DFT results

* Al2TeSe (space group P-6m2): PBE+D3(BJ) average electron effective mass 0.45 m₀